Computed values

With r2SCAN, we obtain for Ag2Mg2AsO6 in C2/m an elastic constant (C46) of -5.2 GPa.

Calculations on Mg6InBi in P4/mmm with r2SCAN yield an elastic constant (C11) of 72.8 GPa, an elastic constant (C12) of 30.8 GPa, an elastic constant (C13) of 28.7 GPa, an elastic constant (C33) of 76.2 GPa, an elastic constant (C44) of 19.5 GPa and an elastic constant (C66) of 24.9 GPa.

Calculations on KMoO2(PO4) in Fddd with r2SCAN yield an elastic constant (C11) of 68.5 GPa, an elastic constant (C12) of 23.4 GPa, an elastic constant (C13) of 54.4 GPa, an elastic constant (C22) of 49.8 GPa, an elastic constant (C23) of 20.8 GPa and an elastic constant (C33) of 110 GPa.

Calculations on Cr2OSe in P2_1/m with r2SCAN yield an elastic constant (C11) of 181 GPa, an elastic constant (C12) of 46.0 GPa, an elastic constant (C13) of 78.7 GPa, an elastic constant (C22) of 121 GPa, an elastic constant (C23) of 63.0 GPa and an elastic constant (C33) of 185 GPa.

With r2SCAN, we obtain for FeRh5Pt4 in P4/mmm an elastic constant (C11) of 412 GPa, an elastic constant (C12) of 155 GPa, an elastic constant (C13) of 213 GPa, an elastic constant (C33) of 362 GPa, an elastic constant (C44) of 129 GPa and an elastic constant (C66) of 81.1 GPa.

Calculations on Pd8AgGa2 in C2/m with r2SCAN yield an elastic constant (C44) of 56.1 GPa, an elastic constant (C55) of 26.7 GPa, an elastic constant (C66) of 69.6 GPa, an elastic constant (C15) of -13.3 GPa, an elastic constant (C25) of 11.2 GPa and an elastic constant (C35) of 10.6 GPa.

Calculations on Dy2Zn(SO4)2(TeO3)2 in P-1 with r2SCAN yield an elastic constant (C11) of 115 GPa, an elastic constant (C12) of 23.9 GPa, an elastic constant (C13) of 40.1 GPa, an elastic constant (C22) of 108 GPa, an elastic constant (C23) of 37.1 GPa and an elastic constant (C33) of 82.8 GPa.

With r2SCAN, we obtain for NaH2As3O9 in P-1 an elastic constant (C24) of 0.8 GPa, an elastic constant (C25) of -7.0 GPa, an elastic constant (C26) of -3.0 GPa, an elastic constant (C34) of -6.2 GPa, an elastic constant (C35) of 10.0 GPa and an elastic constant (C36) of -2.2 GPa.

Calculations on SrCl2·2H2O in C2/c with r²SCAN+rVV10 yield an elastic constant (C46) of -0.8 GPa.

With r2SCAN, we obtain for Mo2FePt in P4/mmm an elastic constant (C11) of 483 GPa, an elastic constant (C12) of 83.4 GPa, an elastic constant (C13) of 177 GPa, an elastic constant (C33) of 329 GPa, an elastic constant (C44) of 168 GPa and an elastic constant (C66) of 59.1 GPa.

Calculations on C2S2Cl4 in P2_1/c with r²SCAN+rVV10 yield an elastic constant (C11) of 21.5 GPa, an elastic constant (C12) of 9.3 GPa, an elastic constant (C13) of 11.2 GPa, an elastic constant (C22) of 17.9 GPa, an elastic constant (C23) of 6.4 GPa and an elastic constant (C33) of 15.5 GPa.

With r²SCAN+rVV10, we obtain for C14H6Dy2K2O18 in P-1 an elastic constant (C24) of 1.1 GPa, an elastic constant (C25) of 1.0 GPa, an elastic constant (C26) of 2.3 GPa, an elastic constant (C34) of 5.0 GPa, an elastic constant (C35) of 14.9 GPa and an elastic constant (C36) of 0.0 GPa.

With r²SCAN+rVV10, we obtain for BaCaMgBi2 in Cmc2_1 an elastic constant (C44) of 16.0 GPa, an elastic constant (C55) of 23.9 GPa and an elastic constant (C66) of 36.0 GPa.

Calculations on Mo3B2 in P4/mbm with r2SCAN yield an elastic constant (C11) of 574 GPa, an elastic constant (C12) of 177 GPa, an elastic constant (C13) of 201 GPa, an elastic constant (C33) of 532 GPa, an elastic constant (C44) of 198 GPa and an elastic constant (C66) of 158 GPa.

With r2SCAN, we obtain for GdMoO5 in P2_1/c an elastic constant (C44) of 20.3 GPa, an elastic constant (C55) of 37.2 GPa, an elastic constant (C66) of 30.0 GPa, an elastic constant (C15) of -7.8 GPa, an elastic constant (C25) of -10.7 GPa and an elastic constant (C35) of -29.8 GPa.

Calculations on Li2Al2Si3O10·2H2O in Fdd2 with r2SCAN yield an elastic constant (C44) of 16.3 GPa, an elastic constant (C55) of 19.2 GPa and an elastic constant (C66) of 54.4 GPa.

Calculations on ZnBeSe2 in Cm with r2SCAN yield an elastic constant (C46) of -2.9 GPa.

With r2SCAN, we obtain for La2P4O13 (lanthanum tetraphosphate) in C2/c an elastic constant (C11) of 117 GPa, an elastic constant (C12) of 21.7 GPa, an elastic constant (C13) of 37.3 GPa, an elastic constant (C22) of 109 GPa, an elastic constant (C23) of 23.3 GPa and an elastic constant (C33) of 145 GPa.

With r2SCAN, we obtain for La2ScIr3Ge4 in P-4m2 an elastic constant (C11) of 180 GPa, an elastic constant (C12) of 103 GPa, an elastic constant (C13) of 109 GPa, an elastic constant (C33) of 191 GPa, an elastic constant (C44) of 52.4 GPa and an elastic constant (C66) of 32.3 GPa.

With r²SCAN+U, we obtain for Sc2V3O8 in P-1 an elastic constant (C44) of 52.0 GPa, an elastic constant (C55) of 77.4 GPa, an elastic constant (C66) of 74.4 GPa, an elastic constant (C14) of 1.4 GPa, an elastic constant (C15) of -4.1 GPa and an elastic constant (C16) of 6.6 GPa.

With r²SCAN+rVV10, we obtain for In2SnSbTe4 in P2/m an elastic constant (C11) of 73.0 GPa, an elastic constant (C12) of 26.4 GPa, an elastic constant (C13) of 36.3 GPa, an elastic constant (C22) of 72.9 GPa, an elastic constant (C23) of 37.2 GPa and an elastic constant (C33) of 62.1 GPa.

With r2SCAN, we obtain for FeGa2SeS3 in P1 an elastic constant (C24) of -3.3 GPa, an elastic constant (C25) of -0.5 GPa, an elastic constant (C26) of 2.6 GPa, an elastic constant (C34) of -2.7 GPa, an elastic constant (C35) of -2.7 GPa and an elastic constant (C36) of 1.2 GPa.

With r²SCAN+U+rVV10, we obtain for MoSeCl3 in C2/c an elastic constant (C46) of 1.0 GPa.

With r2SCAN, we obtain for NbOsSb in F-43m an elastic constant (C11) of 300 GPa, an elastic constant (C12) of 143 GPa and an elastic constant (C44) of 80.3 GPa.